Computed values

transition-state theory on r²SCAN+rVV10 run on Ge(110) surface with H termination, reaction H* + H* → H2(g) (recombinative desorption) at two top atoms that surface each other across a trough (Ge-H and Sn-H), surface supercell of 1.36 nm² (remark: this method missed its lab check on barriers) finished: base-10 logarithm of the barrier-crossing rate constant in s⁻¹ at 300 °C = 2.3, base-10 logarithm of the barrier-crossing rate constant in s⁻¹ at 400 °C = 4.1, base-10 logarithm of the barrier-crossing rate constant in s⁻¹ at 500 °C = 5.5
HSE06 at r²SCAN's lattice run on m-HfO2, defect pair of a substitutional C impurity at the O site and a substitutional Zr impurity at the Hf site (CO–ZrHf), charge +3, at a 3-fold site of O, C1 symmetry, local vibrational mode: the highest of 2 (remark: its lab check passed, but had no case like this) finished: vibrational frequency in the harmonic approximation = 1083 cm⁻¹
HSE run on Hf on W's site in free-standing monolayer 2H-WS2 (remark: depends on the cell's size; such values missed their lab check) finished: (+1/0) charge transition level above the VBM = -0.09 eV, (+1/0) charge transition level below the CBM = 2.45 eV, vacuum-aligned ε(+1/0) = -6.20 eV
rev-vdW-DF2 with spin-orbit coupling run on monolayer α-In2Se3 (tetrahedral side up) atop monolayer α-In2Se3 (tetrahedral side down) in the AbBcA BaCcB arrangement, in-plane lattice strained -4% along both axes, site letters run upward, cations lowercase and anions uppercase (remark: not checked against measurements; a layer's own planes slip at some shifts, so it may keep its form only by symmetry) finished: interlayer electrostatic potential difference (top minus bottom, averaged over each layer's atoms) = 23.4 mV
r²SCAN on r²SCAN+rVV10 geometries run on Si(111), with one H on each top Si atom, Cl atom (in ClF, which has no bond to the surface; bonded to F) of reacted ClF3 (split into ClF (with no bond to the surface) and 2 × F (on Si)), coverage 0.87 per nm² (remark: other products may be lower; less sure, as electrons probably drifted into a level that the hole pulls down; a charge-transfer final state, so the main line may lie higher) finished: Bader charge of Cl with the core hole (hole charge included) = 0.52 e, Bader electron gain ΔN of the adsorbate in response to core ionization (overestimates the transferred charge) = 0.76
PBE0-D3(BJ)//ωB97X-D3(BJ) run on the gas-phase dissociation CFI2 → CFI + I (remark: not checked against measurements) finished: dissociation energy at 0 K = 1.68 eV
r²SCAN + T-matrix and Boltzmann transport run on zinc-blende AlAs in F-43m, Mo on Al's site, charge +1, 2 unpaired electrons, no free-carrier scattering, 1e20 defects/cm³ (remark: this method missed its lab check on dopants that give free carriers; leaves out scattering by the defect's spin or reorientation) finished: LTC at 300 K with the defect modelled solely by its mass difference ΔM = 48.6 W/(m·K)
r²SCAN+rVV10 run on Hf(NMe2)4 adsorbed on bare TiN(111), ending in Ti, molecular adsorbate, areal density 0.68 nm⁻² (remark: this method missed its lab check; the slab's magnetism is unchecked; the slab's magnetism is probably much exaggerated; at best metastable, as a reacted form is lower in r2SCAN+rVV10) finished: adsorption energy E_ads (negative = exothermic) = -3.36 eV
LAK ΔSCF on r²SCAN geometries run on InGaZnO4 (amorphous), O atom (neighbours Zn at 1.97 Å (which has 4 O), Ga at 1.99 Å (5 O), In at 2.13 Å (5 O), Zn at 2.16 Å (5 O)), defect-free quenched configuration #2 (remark: not checked against measurements; a learned potential made the glass) finished: XPS chemical shift ΔEb of the O 1s level relative to its mean in the defect-free film = -0.10 eV
r²SCAN+rVV10//rev-vdW-DF2 run on MoO2(ads) → MoO(ads) + O(ads) on hexagonal MoSi2(10-11) (Si termination) (remark: this method puts whole depositions too far uphill) finished: energy change of the surface reaction, each species adsorbed on its own = 0.33 eV
HSE06 ΔSCF on r²SCAN geometries run on monoclinic Ga2O3, substitutional Sb impurity at the Ga site (SbGa), charge 0, on the Ga site with 6 O at 1.94 to 2.07 Å, atom: O with 2 Ga at 1.82 Å and 1 Sb at 2.15 Å, 2.1 Å from the defect (remark: such values missed their lab check) finished: ΔEB(O 1s) relative to the same site in the perfect lattice = -0.59 eV, O 1s core-level binding energy shift relative to the average over O sites in the perfect crystal = -0.46 eV
HSE06 on r²SCAN geometries run on Ge:Te (Fd-3m, [Te] = 6.8×10²⁰ cm⁻³, 1.56% of Ge sites), neutral dopants on a regular lattice, r2SCAN cell of the dopant-free crystal, SOC off, L valley used for the CBM (remark: not checked against measurements) finished: CBM-referenced Gamma-valley energy of the dopant-free host = -0.042 eV, Δ(EΓ − Ec) of the Γ conduction valley on doping = 0.053 eV, energy separation of the Δ valley at 0.81 ΓX from the conduction band edge in the undoped material = 0.322 eV, doping-induced shift of the conduction band valley at 0.81 of the way from Γ to X relative to the band edge = -0.071 eV